DFT results

Q: What does PBEsol give for Ti3C2 MXene (P63/mmc)?
A: The lattice parameter a is 3.041 Å, the cell length c is 14.98 Å, the density is 4.640 g/cc, the average nearest-neighbor distance is 2.075 Å, the min. C–1NN distance is 2.050 Å and the longest C–X distance (X = first-shell neighbor) is 2.174 Å.

Task: estimate the PBE+D3(BJ) result for CdPTe3 (C2/m) (uniaxially strained by -0.75% along [100]).
Answer: lattice parameter a 6.929 Å, unit-cell edge length b 12.13 Å, cell length c 7.430 Å, density 5.862 g/cc, average nearest-neighbor distance 2.528 Å and min. Cd–1NN distance 2.997 Å